tetragonal Sr10Au5Bi2Sb3 [I4/mmm, tetragonal] (temperature: 600, bands: hse06, carriers: electrons, doping: 19) was studied in perturbation theory (r2SCAN), where its electronic permittivity, as AMSET was given it equals 19.9.
Within HSE06 hybrid DFT, RbCuO [I4/mmm] (temperature: 300) is found to have a lattice thermal conductivity in its best direction at 300 K by the Boltzmann equation in HSE06 of 1.49 W/(m K), a mean lattice thermal conductivity with one isotope of each element at 300 K by the Boltzmann equation in HSE06 of 1.47 W/(m K), a share of the heat-carrying phonons' scattering that is by four-phonon collisions at 300 K by the Boltzmann equation in HSE06 of 12.8 %, a free path beyond which half of the heat is carried at 300 K by the Boltzmann equation in HSE06 of 13.3 nm, a lattice thermal conductivity along a at 300 K by the Boltzmann equation in HSE06 of 1.45 W/(m K) and a lattice thermal conductivity along b at 300 K by the Boltzmann equation in HSE06 of 1.45 W/(m K).
Within r2SCAN+rVV10, orthorhombic Li3TaMo2Os2Ir4 [Immm, orthorhombic] is found to have a volume of 13.8 Å³ per atom.
tetragonal Zn3MoO4 [P4_2/mmc, tetragonal] was studied in r2SCAN+U, where its energy of formation equals -1.61 eV per atom.
Within r2SCAN meta-GGA, cubic Co3NiSi8 [Pm-3m, cubic] is found to have a volume of 12.6 Å³ per atom.
CdZnAs2 [Pca21] was studied in HSE06 hybrid DFT, where its theoretical least direct gap equals 0.94 eV.
Within HSE06 hybrid DFT, Mg2VO3 [P-3m1] is found to have a theoretical band gap of 3.22 eV.
Within r2SCAN meta-GGA, Pt3Ga2Al4 [P-3m1] is found to have a density of 8.93 g/cm³, an energy above competing phases of 14 meV/atom, a cohesive energy of 4.98 eV/atom and a states at Fermi level of 0.36 per eV per atom.
Within r2SCAN, with independent particles, cubic Laves phase LaIr2 is found to have a film's extinction coefficient k at 193 nm of 2.28, a film's refractive index n at 193 nm of 1.39 and a thickness for an optical density of 3 at 193 nm of 48 nm.
Within r2SCAN+U, trigonal CrHfSbO6 [P-31c, trigonal] is found to have a density of 7.34 g/cm³ and an energy above competing phases of 40 meV/atom.
Within r2SCAN meta-GGA, monoclinic Ti6CN5 [C2/m, monoclinic] is found to have a net moment of 0.00 μB per atom.
tetragonal LiGaGe2N4 [I-42m, tetragonal] was studied in r2SCAN+rVV10, where its theoretical band gap equals 2.56 eV.
Within HSE06 hybrid DFT, tetragonal BaReIrB2 [I-4m2, tetragonal] is found to have a theoretical band gap of 0.00 eV.
triclinic Cs3Fe2AuAl2H12 [P-1, triclinic] was studied in HSE06 hybrid DFT, where its theoretical band gap equals 3.13 eV.
trigonal Li2Bi2Nb2O9 [P-3c1, trigonal] was studied in r2SCAN with the gap of HSE06, with independent particles, where its film's extinction coefficient k at 365 nm equals 0.00 and its film's refractive index n at 365 nm equals 2.31.
YPt2B2C [I4/mmm] was studied in DFT (PBEsol), where its logarithmic mean energy of the phonons that couple equals 18.5 meV, its London penetration depth without defects equals 56 nm, its coherence length without defects equals 19 nm, its spread of the superconducting gap over the Fermi surface equals 52 % and its product of λ and the phonons' mean square energy equals 1518 meV².
cristobalite-type BPO4(112) surface [I-4, tetragonal] was studied in r2SCAN+rVV10, where its surface energy equals 1.08 J/m².
Within r2SCAN meta-GGA, rhombohedral Sc2AsS [R-3m, rhombohedral] is found to have a theoretical band gap of 0.00 eV.
Within r2SCAN meta-GGA, the (011) surface of ReMn2B [Cmcm] is found to have a surface energy of 2.58 J/m².
Within r2SCAN, with a core hole, monoclinic YCuO2 [P2/c, monoclinic] is found to have a mean O 1s binding energy with a core hole of 529.74 eV and a range of the O 1s binding energies over the sites of 0.86 eV.
Within r2SCAN meta-GGA, Mn2Co4GeSi [Amm2] is found to have a largest atomic moment of 3.20 μB, a magnetisation of 1.30 T, a size of the spin polarisation at Fermi level of 85 % and a lead of parallel spins over the best other order of 100 meV per magnetic atom.
hexagonal Lu2Ta3N4 [P6_3/mmc, hexagonal] (compare: mixture) was studied in LDA against the same mixture relaxed again, where its energy in LDA above the mixture of its competing phases equals 27 meV per atom.
cubic LiNbCoGa [F-43m, cubic] was studied in r2SCAN meta-GGA, where its volume equals 12.7 Å³ per atom.
monoclinic Sn5TeS4 [Cc, monoclinic] (temperature: 600, bands: hse06, carriers: holes, doping: 19) was studied in AMSET without the carriers' screening of phonons (r2SCAN's bands fitted to HSE06's, with spin-orbit coupling), where its Seebeck coefficient with 10¹⁹ holes per cm³ at 600 K by AMSET equals 421 μV/K, its peak power factor with holes at 600 K by AMSET equals 6.4 μW/(cm K²), its peak power factor with holes at 600 K by AMSET along the best axis equals 8.7 μW/(cm K²) and its ratio of the best axis's peak power factor with holes at 600 K by AMSET to the worst axis's at that doping equals 1.9.
Within r2SCAN meta-GGA, NaCl-type PaAs is found to have a lowest plasma frequency of any direction of 2.44 eV, a highest plasma frequency of any direction of 2.44 eV, a plasma frequency along a of 2.44 eV, a plasma frequency along b of 2.44 eV, a plasma frequency along c of 2.44 eV and a root-mean-square Fermi velocity of 2.58 10⁵ m/s.
Within r2SCAN meta-GGA, tetragonal Zr5Al3 [I4/mcm, tetragonal] is found to have a volume of 20.7 Å³ per atom.
W4Re2C5 [R3m] was studied in r2SCAN meta-GGA, where its root-mean-square Fermi velocity equals 4.29 10⁵ m/s, its plasma frequency along a equals 3.59 eV, its plasma frequency along b equals 3.59 eV and its plasma frequency along c equals 3.18 eV.
orthorhombic Mn2PtO6 [Pbcn, orthorhombic] was studied in r2SCAN+U, where its net moment equals 0.00 μB per atom.
Within DD-r2SCANH, C40 CrSi2 is found to have an excess of the least direct gap over the band gap by DD-r2SCANH of 0.23 eV.
Within r2SCAN meta-GGA, trigonal HgB2S2 [P-3m1, trigonal] is found to have an energy of formation of -0.34 eV per atom.
YIn11N12 [Cmc21] was studied in DD-RSH-CAM with spin-orbit coupling, where its theoretical band gap equals 1.04 eV.
monoclinic IrTe3 [P2_1/c, monoclinic] (gap: HSE06) was studied in Meep, on r2SCAN+rVV10 with the gap of HSE06, where its mask's difference in best focus between two pitches equals 7.2 nm and its contrast of the mask's dense lines equals 95.2 %.